{"formula": "SrAlO₃", "sg": "No. 221", "xc": "r2SCAN meta-GGA", "unit-cell parameter a [angstrom]": 3.797, "density ρ [g/cc]": 4.932, "⟨d_NN⟩ [angstrom]": 2.056, "average distance from Al to its 6 nearest neighbors [angstrom]": 1.898}
{"formula": "AgHg2GaS4", "sg": "I-42m", "case": "-1% biaxial strain in the (001) plane", "xc": "HSE06 hybrid DFT", "unit-cell parameter a [angstrom]": 5.793, "lattice parameter c [angstrom]": 11.30, "density ρ [g/cc]": 6.192, "⟨d_NN⟩ [angstrom]": 2.393, "d_min(Hg–first shell) [angstrom]": 2.555, "longest Hg bond length in the first coordination shell [angstrom]": 2.555}
{"formula": "ferroelectric LiNbO₃", "case": "(0001) biaxial strain, ε = +0.5%", "measured": "unstrained LiNbO3 (hexagonal, R3c): a = 5.147, c = 13.862 Å; unstrained LiNbO3 (trigonal, R3c): density 4.64 g/cm³ (X-ray density)", "xc": "r2SCAN meta-GGA", "unit-cell parameter a [angstrom]": 5.163, "lattice parameter c [angstrom]": 13.85, "density ρ [g/cc]": 4.608, "⟨d_NN⟩ [angstrom]": 1.917, "d_min(O–first shell) [angstrom]": 1.880, "longest O bond length in the first coordination shell [angstrom]": 2.245}
{"formula": "SrPdO₃", "sg": "No. 12", "case": "(010) biaxial strain, ε = +1%", "xc": "r2SCAN meta-GGA", "unit-cell parameter a [angstrom]": 9.771, "cell parameter along the b axis [angstrom]": 5.398, "lattice parameter c [angstrom]": 5.388, "density ρ [g/cc]": 5.841, "⟨d_NN⟩ [angstrom]": 2.117, "d_min(Pd–first shell) [angstrom]": 1.998}
{"formula": "RbIrS₂", "sg": "No. 160", "xc": "HSE06 hybrid DFT", "unit-cell parameter a [angstrom]": 3.702, "lattice parameter c [angstrom]": 21.32, "density ρ [g/cc]": 6.731, "⟨d_NN⟩ [angstrom]": 2.606, "average distance from Rb to its 16 nearest neighbors [angstrom]": 3.599}
{"formula": "InSbGeTe₄", "sg": "No. 160", "case": "(0001) biaxial strain, ε = -2%", "measured": "unstrained InSbGeTe4 (trigonal): density 6.4722 g/cm³ (X-ray density from lattice parameters)", "xc": "r²SCAN+rVV10", "unit-cell parameter a [angstrom]": 4.168, "lattice parameter c [angstrom]": 41.50, "density ρ [g/cc]": 6.540, "⟨d_NN⟩ [angstrom]": 2.924, "d_min(Sb–first shell) [angstrom]": 2.963, "longest Sb bond length in the first coordination shell [angstrom]": 3.186}
{"formula": "Ga2PbBr6", "sg": "R3", "case": "-1.5% biaxial strain in the (0001) plane", "xc": "HSE06+D3", "unit-cell parameter a [angstrom]": 6.892, "lattice parameter c [angstrom]": 22.84, "density ρ [g/cc]": 4.380, "⟨d_NN⟩ [angstrom]": 2.469, "d_min(Pb–first shell) [angstrom]": 3.074, "longest Pb bond length in the first coordination shell [angstrom]": 3.077}
{"formula": "TiSiTe", "sg": "P4/nmm", "xc": "DFT (PBEsol)", "unit-cell parameter a [angstrom]": 3.573, "lattice parameter c [angstrom]": 8.645, "density ρ [g/cc]": 6.125, "⟨d_NN⟩ [angstrom]": 2.653, "average distance from Si to its 8 nearest neighbors [angstrom]": 2.593}